First-principles data

amorphous InGaZnO4 generated with a cooling rate of 270 K/ps, O atom (neighbours Ga at 1.85 Å (which has 4 O), Ga at 1.96 Å (4 O), Zn at 2.00 Å (4 O); 2.29 Å from the defect) at an O vacancy (charge +2; the missing O was bonded to 1 In, 1 Ga and 1 Zn; nearest metals In at 1.9 Å, Zn at 2.0 Å, Ga at 2.5 Å, Ga at 3.1 Å and Ga at 3.3 Å), broadening = 1 eV, energy calibrated to expt. ZnO peak by r2SCAN with a full core hole (remark: not checked against measurements; a learned potential made the glass) → O K-edge absorption cross section at the 1st of 5 peaks 1.39 Mb, O K-edge XANES peak height (absolute cross section, 2nd of 5 peaks) 0.81 Mb, peak absorption cross section σ_peak at the oxygen K edge (3rd peak out of 5) 0.47 Mb, maximum cross-section of the 4th of 5 peaks in the O K-edge absorption spectrum 0.40 Mb, maximum cross-section of the 5th of 5 peaks in the O K-edge absorption spectrum 0.45 Mb